| Compound | Space group | System | Method | Remark | Result |
|---|---|---|---|---|---|
| Mo_4 cluster supported on a WS2 monolayer | - | adsorbed without reacting with the surface | rev-vdW-DF2 | the same calculation in r2SCAN+rVV10 missed its lab check; the flat form isn't level | energy of the heaped or upright form less the flat-lying form -0.56 eV |
| gaseous Ir(chd) | - | name: (1,3-cyclohexadiene)iridium | ωB97M-V//ωB97X-D3(BJ) | not checked against measurements | first vertical ionization energy 6.11 eV; adiabatic ionization potential 5.97 eV; VEA 0.49 eV; adiabatic electron affinity EA_ad 0.69 eV; VDE of the anion 0.77 eV |
| MoO(OH)N* on the Mo/N-terminated β-Mo2N(001) surface | - | - | rev-vdW-DF2 | this method missed its lab check | E_f (vs. Mo(s), NH3(g), H2O(g), H2(g)) -2.08 eV |
| bare Mo(110) | - | reaction BuCHCH2 → C6H11* + H* (by C-H scission; BuCHCH2 = 1-hexene), 1.12 nm² cell | r2SCAN+rVV10 | this method missed its lab check on barriers | activation barrier from the adsorbed state 0.44 eV; transition-state energy referenced to the reactants at infinite separation -1.86 eV |
| the gas-phase reaction Si(NMe2)3(OiPr) → SiH(NMe2)3 + Me2CO | - | - | ωB97M-V//PBE0-D3(BJ) | not checked against measurements | reaction enthalpy at 298 K 173.0 kJ mol⁻¹; reaction Gibbs free energy at 298 K and 1 bar 115 kJ mol⁻¹; reaction Gibbs free energy at 500 K and 1 bar 75 kJ mol⁻¹; reaction Gibbs free energy at 700 K and 1 bar 36 kJ mol⁻¹ |
| SrPdGe3 | I4mm | r2SCAN structure | PBEsol | - | average Fermi velocity 8.30 ×10⁵ m/s |
| amorphous In-Ga mixed oxide with a molar In-to-Ga ratio of 3:1 | - | O atom (bonded to 3 In; to 4 In without the defect; 3.06 Å from the defect) at an O vacancy holding one H (charge -1; as H on metal; the missing O was bonded to 2 In and 1 Ga; nearest metals In at 2.0 Å, In at 2.0 Å, In at 3.4 Å, In at 3.4 Å and In at 3.5 Å) | r2SCAN | such values missed their lab check; a learned potential made the glass; metals trap two of the electrons, and in HSE06 such forms are almost never as stable as charge +1 | ¹⁷O QCC (C_Q) 4.46 MHz; quadrupole asymmetry parameter η 0.25 |
| a Si dangling bond (backed by three Si) near the interface of HfO2 on Si(001) | - | 0.6 Å into the Si from interface 1, the upper (001) face of Si against HfO2, total charge 0, reaction: Si• + H2O → Si-OH + H | r2SCAN+rVV10 | one path at one site in one model; the released atom ends up bonded, not free; an end point may not be fully relaxed; more than one step, with one saddle converged; not checked against measurements | ETS − EIS 1.46 eV; reverse energy barrier 1.18 eV |
| clean Si(001)-(2×1) under −1.5% biaxial strain | - | reaction Al (second layer) + Si (top layer) → Al (top layer) + Si (second layer) (direct exchange between the top two layers; the two bonded atoms swap places directly, with no adatom or vacancy to help), 2.29 nm² supercell | HSE06-D3(BJ)//r2SCAN+rVV10 | not checked against measurements; its electronic state is in doubt; the reference surface relaxed to a lower form | ΔrE -0.44 eV; ΔE to the best-site product found -0.60 eV |
| Si(100)-(2×1), with one H on each dimer atom | - | etch step H2O2(g) → H2O (near the surface, with no covalent bond to it) + O (on a further Si and a further Si), with the surface's Si-Si parted (the first reaction of H2O2 near the Si-Ge back bond of (*Ge)2(*SiH)SiH; Ge in place of two of the site's Si neighbours), 1.18 nm² cell | r2SCAN+rVV10 | - | zero-point correction to the activation barrier from the adsorbed state -0.05 eV; change in zero-point energy from the separated reactants to the transition state -0.01 eV; ZPE contribution to the adsorption energy of the unreacted adsorbed state 0.04 eV; zero-point contribution to the reaction energy, referenced to the separated reactants and taken to the product 0.03 eV |
| amorphous HfO2 with 6.7 OH per nm² | - | reaction O-H* + HfCp2Me2 → O-Hf(C5H5)Me2* + CpH (HfCp2Me2 = bis(cyclopentadienyl)dimethylhafnium) at a full inhibitor layer of acetylacetone (enol) (bound by Hacac + OH* → C5H7O2* + H2O; 3.3 per nm²), less one molecule per cell,, 1.19 nm² cell, gas at 10 Pa | transition-state theory on optB88-vdW//r2SCAN+rVV10 | not checked against measurements; from a constrained structure, not a true saddle; one patch of a glass that a learned potential made; the final products' energy is unknown; with estimated vibrations | log10 of net reaction events per site per second at 150 °C, disregarding competing reactions -42.1; log10 of net reaction events per site per second at 250 °C, disregarding competing reactions -34.6; log10 of net reaction events per site per second at 350 °C, disregarding competing reactions -29.4 |
| pair of neutral N and Tl atoms in vacuum | - | b = 0 trajectory on the lowest electronic state found, as a function of relative translational energy | scalar-relativistic CCSD(T) | not checked against measurements | distance of closest approach r0 at E = 300 eV 0.693 angstrom; distance of closest approach r0 at E = 1000 eV 0.4834 angstrom; distance of closest approach r0 at E = 3000 eV 0.3229 angstrom |
| fluorinated α-Al2O3(0001), with 15.3 F per nm² | - | ligand transfer F* + SiHCl(CH3)2 → Cl* + SiHF(CH3)2, which hands Cl to a top Al atom (originally bonded to 3 O and 3 F), 1.37 nm² cell | rev-vdW-DF2//r2SCAN+rVV10 | not checked against measurements; a surface atom is also pulled from its site; the product has a lower form | reaction energy ΔE = E(separated products) − E(separated reactants) 2.14 eV; product desorption energy 0.79 eV |
| hafnon (HfO4Si) | - | Al-for-Hf substitution (Al_Hf) | r2SCAN with HSE06 band edges | this method missed its lab check | max. stable charge state q 1 e; minimum stable charge state -1 e |
| H-loss channel forming Ir(CO)4⁻ in DEA to gaseous IrH(CO)4 | - | - | ωB97M-V//ωB97X-D3(BJ) | not checked against measurements; far from the other functionals | thermochemical threshold at 0 K 0.41 eV |
| Si on the Ni site at the (111) twin boundary in MnP-type NiSi | - | solute concentration per unit boundary area: 2.63 nm⁻² | LAK + Landauer transport | the same calculation in r2SCAN missed its lab check on pure metals' clean boundaries; may not be converged | excess specific resistance relative to the clean boundary 0.1 fΩ m²; specific resistance 1.73 fΩ m²; average probability of electron reflection 51.2 %; ballistic Landauer conductance per unit area 0.2963 ×10¹⁵ S/m² |
| tetragonal (P42/nmc) ZrO2 with Se on 1.56% of the anion sites | - | stress-free, Zr32O63Se cell | r2SCAN+rVV10 | this method missed its lab check; the tetragonal cell is distorted, and is tetragonal only on average; the cell is held, and may deform if free; linear only in small fields; functionals disagree widely | direction-averaged clamped-strain static permittivity 151.2; lowest principal clamped static permittivity ε^S 19.1; intermediate principal static dielectric constant (strain-clamped) 60.8; ε_max^S (static, largest principal value) 373.7 |
| RuO(OH)2 + O⁻ channel of DEA to gaseous RuO2(OH)2 | - | - | CCSD(T)//ωB97X-D3(BJ) | not checked against measurements; some of this molecule's thresholds have a large triples correction; a ground state's spin is unsure | thermochemical threshold at 0 K 3.00 eV |
| the bcc W(110) / C11b WSi2(110) junction | - | listed from the bottom up, matched at 10:4 surface cells, strained by up to 0.5%, each crystal's close-packed rows turned from the last one's by 5° | r2SCAN | an idealized interface | areal Bader charge density of the bottom W 1.6 e/nm²; net Bader charge per area of the upper WSi2 -1.6 e/nm² |
| gas-phase MoOCl3 + BH3 → MoH(BH2O)Cl3 addition intermediate | - | doublet, with both the old and the new bonds | ωB97X-D3(BJ) | - | boron–hydrogen distance for the bond that the reaction cleaves 1.31 angstrom; B-H Mayer bond order (bond broken by the reaction) 0.57; Mo–H distance (bond formed in the reaction) 1.92 angstrom; Mayer bond order of the Mo–H bond formed in the reaction 0.37; B–O distance (bond formed in the reaction) 1.57 angstrom; Mayer bond order of the B–O bond formed in the reaction 0.66 |
| the reaction cyclo[CH(SiH)CHCHCHCH]* → cyclo[CH(Si)CHCHCHCH]* + H* on Ni-terminated δ-Ni2Si(100) (axes b < a < c) | - | - | harmonic transition-state theory on r2SCAN+rVV10//rev-vdW-DF2 | the same calculation in rev-vdW-DF2 missed its lab check on barriers | base-10 logarithm of the forward reaction rate constant in s⁻¹ at 200 °C 12.8; base-10 logarithm of the forward reaction rate constant in s⁻¹ at 300 °C 12.9; base-10 logarithm of the forward reaction rate constant in s⁻¹ at 400 °C 13.0; log10 kb (s⁻¹ per site, unit coverages) at 300 °C 11.0 |
| amorphous InGaZnO_x (In/Ga/Zn molar ratio 4/2/3) | - | In atom (bonded to 5 O; to 4 O without the defect; 2.74 Å from the defect) at interstitial H (charge -1; as a hydroxyl; nearest metals Zn at 2.3 Å, Ga at 2.3 Å, Zn at 2.6 Å, Zn at 2.7 Å and In at 2.7 Å) | LAK on r2SCAN geometries | such values missed their lab check, which had only other elements; a learned potential made the glass; metals trap two of the electrons, and in HSE06 such forms are almost never as stable as charge +1 | C_Q(¹¹⁵In) 150 MHz |
| 4H-CSi | - | Cu-for-Si substitution (Cu_Si), 4H polytype, charge +1, spin 1, on the hexagonal site of Si, about C1 symmetry, nucleus: Si with 4 C at 1.88 to 1.89 Å, 1.88 Å from the atom with the most spin | HSE06 | - | local spin population from Voronoi analysis 0.006 electrons; net s-electron spin within the atom's projector augmented-wave sphere -0.002 electrons; p-orbital spin population in the atom's PAW sphere -0.005 electrons; Nd↑ − Nd↓ in the atom's PAW sphere 0.008 electrons |
| gaseous Cr(CO)5(OH2) | - | - | PBE0-D3(BJ) | a structure keeps a stray imaginary mode | total dipole moment 5.23 D; HOMO level -6.50 eV; calculated HOMO-LUMO separation 4.25 eV; ZPE 179.1 kJ mol⁻¹; standard molar entropy at 298 K 494 J/(mol K); strongest infrared absorption peak, harmonic wavenumber 2062 cm^-1 |